First-principles data

When Pt substituting for Fe (next to 4 Fe and 4 Ga) in Fe3Co3Ga2 (Pmmm) (16.7% Pt) is calculated with rev-vdW-DF2, the D(E) averaged from about 0.4 eV below to about 0.4 eV above E$_{F}$ is 0.708 states/eV per atom, the spin polarisation of the electronic states near the Fermi level is -27.06 %, the net spin magnetic moment per cell is 19.75 Bohr magnetons and the maximum local spin moment is 2.738 Bohr magnetons.
When Rh substituting for Co (site 5 of 6) in Ru3Co6Cu5 (P3m1) (16.7% Rh) is calculated with LDA (remark: doubtful), the D(E) averaged from about 0.4 eV below to about 0.4 eV above E$_{F}$ is 1.082 states/eV per atom, the spin polarisation of the electronic states near the Fermi level is -13.78 %, the net spin magnetic moment per cell is 5.125 Bohr magnetons and the maximum local spin moment is 1.580 Bohr magnetons.
When a neutral vacant Sn site (site 3 of 3) in monoclinic Ag-Sn compound Ag$_{6}$Sn$_{5}$ (C2/c) (44-atom cell) is calculated with r²SCAN, the D(E) averaged from about 0.4 eV below to about 0.4 eV above E$_{F}$ is 0.352 states/eV per atom.
When full-Heusler MnCo$_{2}$Al is calculated with r²SCAN, the D(E) averaged from about 0.4 eV below to about 0.4 eV above E$_{F}$ is 0.690 states/eV per atom, the spin polarisation of the electronic states near the Fermi level is 32.32 % and the maximum local spin moment is 2.903 Bohr magnetons.
We ran r2SCAN+SOC on Cl at the C position in MAX-phase V$_{2}$GaC (1 in 8) and found that its D(E) averaged from about 0.4 eV below to about 0.4 eV above E$_{F}$ is 0.596 states/eV per atom.
When Mg at the Ti position in monoclinic Ti-Mo-Al compound TiMo$_{2}$Al$_{8}$ (Cm) (1 in 5) is calculated with GGA-PBEsol, the D(E) averaged from about 0.4 eV below to about 0.4 eV above E$_{F}$ is 0.417 states/eV per atom.
When a neutral vacant Ta site (site 1 of 3) in monoclinic Ta-Nb-Ru compound Ta$_{5}$NbRu$_{6}$ (C2/m) (24-atom cell) is calculated with AM05, the D(E) averaged from about 0.4 eV below to about 0.4 eV above E$_{F}$ is 0.741 states/eV per atom.
We ran GGA-PBEsol on Zr at the Ta position in monoclinic tantalum niobium silicide (Ta$_{2}$Nb$_{4}$Si$_{5}$) (C2/c) (1 in 8) and found that its D(E) averaged from about 0.4 eV below to about 0.4 eV above E$_{F}$ is 0.504 states/eV per atom.
We ran HSE on a neutral Sr-on-Mg antisite in tetragonal Sr-Mg-Rh compound SrMg$_{2}$Rh$_{2}$ (P4/mbm) (30-atom cell) and found that its D(E) averaged from about 0.4 eV below to about 0.4 eV above E$_{F}$ is 0.242 states/eV per atom.
When Ba2AgCu (R3m) is calculated with r2SCAN+SOC, the D(E) averaged from about 0.4 eV below to about 0.4 eV above E$_{F}$ is 0.748 states/eV per atom.
We ran OFR2 on tetragonal uranium tungsten nitride (UWN$_{4}$) (P4/mmm) and found that its D(E) averaged from about 0.4 eV below to about 0.4 eV above E$_{F}$ is 0.402 states/eV per atom.
We ran rev-vdW-DF2 on As at the Si position (next to 4 Mo, 6 Si and 2 W) in orthorhombic tungsten titanium molybdenum silicide (W$_{2}$TiMoSi$_{4}$) (Pmm2) (1 in 16) and found that its D(E) averaged from about 0.4 eV below to about 0.4 eV above E$_{F}$ is 0.515 states/eV per atom.
We ran vdW-DF2 on hexagonal Ba-Mg-Rh-Cu compound Ba$_{4}$Mg$_{2}$RhCu (P$\bar{6}$m2) and found that its D(E) averaged from about 0.4 eV below to about 0.4 eV above E$_{F}$ is 0.882 states/eV per atom.
We ran optPBE-vdW on tetragonal hafnium tungsten nitride (HfW$_{3}$N$_{2}$) (P4mm) and found that its D(E) averaged from about 0.4 eV below to about 0.4 eV above E$_{F}$ is 0.321 states/eV per atom.
We ran LDA on orthorhombic Sr-Pd-In-Ga compound SrPdIn$_{2}$Ga$_{2}$ (Cmc2$_{1}$) and found that its D(E) averaged from about 0.4 eV below to about 0.4 eV above E$_{F}$ is 0.363 states/eV per atom.
We ran vdW-DF2 on rhombohedral zirconium tungsten carbide (Zr$_{3}$WC$_{4}$) (R$\bar{3}$m) and found that its D(E) averaged from about 0.4 eV below to about 0.4 eV above E$_{F}$ is 0.255 states/eV per atom.
When Pt_Ir (site 2 of 2) in TiCrIr6 intermetallic (P4/mmm) (1 in 24) is calculated with r²SCAN, the D(E) averaged from about 0.4 eV below to about 0.4 eV above E$_{F}$ is 0.732 states/eV per atom, the spin polarisation of the electronic states near the Fermi level is 27.96 %, the net spin magnetic moment per cell is 4.952 Bohr magnetons and the maximum local spin moment is 2.288 Bohr magnetons.
When a neutral vacant Zr site (8-fold site) in monoclinic nickel zirconium germanide (Ni$_{2}$Zr$_{3}$Ge$_{4}$) (C2/m) (27-atom cell) is calculated with rev-vdW-DF2, the D(E) averaged from about 0.4 eV below to about 0.4 eV above E$_{F}$ is 0.526 states/eV per atom.
We ran rMS-RPBEl on Sc at the Sn position in fluorite-type PtSn$_{2}$ (1 in 16) and found that its D(E) averaged from about 0.4 eV below to about 0.4 eV above E$_{F}$ is 0.342 states/eV per atom.
When Ta at the Sc position (3-fold site) in hexagonal Sc$_{4}$P$_{3}$Te (P6$_{3}$/mmc) (3.12% Ta) is calculated with HSE, the D(E) averaged from about 0.4 eV below to about 0.4 eV above E$_{F}$ is 0.241 states/eV per atom.
We ran r²SCAN on a neutral In-on-Ga antisite in tetragonal ordered CuIn$_{1.5}$Ga$_{0.5}$ (P$\bar{4}$m2) (24-atom cell) and found that its D(E) averaged from about 0.4 eV below to about 0.4 eV above E$_{F}$ is 0.296 states/eV per atom.
We ran GGA-PBEsol on a neutral Te-on-Cu antisite in tetragonal copper cobalt telluride (CuCo$_{2}$Te$_{4}$) (I4$_{1}$/amd) (28-atom cell) and found that its D(E) averaged from about 0.4 eV below to about 0.4 eV above E$_{F}$ is 0.506 states/eV per atom.
We ran HSEsol on Al at the Co position in C15 TaCo$_{2}$ (Fd$\bar{3}$m) (1 in 16) (remark: doubtful: the run may have ended in a false, metastable or unconverged electronic or spin state) and found that its D(E) averaged from about 0.4 eV below to about 0.4 eV above E$_{F}$ is 0.449 states/eV per atom, its spin polarisation of the electronic states near the Fermi level is 19.42 %, its net spin magnetic moment per cell is 35.46 Bohr magnetons and its maximum local spin moment is 2.193 Bohr magnetons.
When Zr at the vanadium position in tetragonal V-Cr compound V$_{2}$Cr$_{3}$ (I4/mmm) (1 in 10) is calculated with rev-vdW-DF2, the D(E) averaged from about 0.4 eV below to about 0.4 eV above E$_{F}$ is 0.873 states/eV per atom.
We ran HISS on Sb at the Hf position (12-fold site) in tetragonal hafnium telluride (Hf$_{5}$Te$_{4}$) (I4/m) (1 in 15) and found that its D(E) averaged from about 0.4 eV below to about 0.4 eV above E$_{F}$ is 0.413 states/eV per atom.
We ran LDA on rhombohedral Sr-Mg-Sc-Au compound SrMg$_{2}$ScAu$_{4}$ (R$\bar{3}$m) and found that its D(E) averaged from about 0.4 eV below to about 0.4 eV above E$_{F}$ is 0.536 states/eV per atom.
When Mn at the Co position in trigonal Co-Ni-Cu compound CoNi$_{2}$Cu$_{2}$ (P$\bar{3}$m1) (1 in 7) is calculated with r²SCAN, the D(E) averaged from about 0.4 eV below to about 0.4 eV above E$_{F}$ is 0.720 states/eV per atom, the spin polarisation of the electronic states near the Fermi level is -58.46 %, the net spin magnetic moment per cell is 24.03 Bohr magnetons and the maximum local spin moment is 3.518 Bohr magnetons.
When NbWNi2Ge2 (Pmn21) is calculated with LDA, the D(E) averaged from about 0.4 eV below to about 0.4 eV above E$_{F}$ is 0.515 states/eV per atom.
When trigonal ordered ZrTaSe$_{3.75}$S$_{0.25}$ (P3m1) is calculated with optB88-vdW, the D(E) averaged from about 0.4 eV below to about 0.4 eV above E$_{F}$ is 0.390 states/eV per atom.
When Te at the Se position in trigonal lanthanum bismuth selenide (La$_{3}$BiSe$_{2}$) (P$\bar{3}$m1) (1 in 8) is calculated with GGA-PBEsol, the D(E) averaged from about 0.4 eV below to about 0.4 eV above E$_{F}$ is 0.511 states/eV per atom.
When Ag7In2Sn (Cm) is calculated with GAM, the D(E) averaged from about 0.4 eV below to about 0.4 eV above E$_{F}$ is 0.311 states/eV per atom.
When Ag at the Cu position in monoclinic Hf-Cu-Al compound Hf$_{3}$Cu$_{2}$Al$_{7}$ (C2/m) (1 in 6) is calculated with HSE12s, the D(E) averaged from about 0.4 eV below to about 0.4 eV above E$_{F}$ is 0.300 states/eV per atom.